We ran transition-state theory on RPBE//r2SCAN+rVV10 on the reaction SiH2Cl* → SiH2* + Cl* (decomposition of an adsorbed fragment; the group's Cl moves to a surface Si atom that is three or more bonds from its site, and its Si atom bonds to a surface Si atom that is two bonds from its site) at the two atoms of one dimer (Si-SiH2Cl and Si-Cl) on otherwise bare Si(001)-(2×1) with one Ge atom immediately beneath the site (lateral cell area of 2.36 nm²) (remark: r2SCAN+rVV10 missed its lab check on barriers; a state with two lone dangling bonds may have a lower, spin-polarized form; the reference surface relaxed to a lower form) and found that its log₁₀ of the first-order rate constant for barrier crossing at 400 °C, in s⁻¹ is 6.5, its log₁₀ of the first-order rate constant for barrier crossing at 600 °C, in s⁻¹ is 7.7, its log₁₀ of the first-order rate constant for barrier crossing at 800 °C, in s⁻¹ is 8.5 and its log₁₀ of the first-order rate constant for barrier crossing at 1000 °C, in s⁻¹ is 9.0.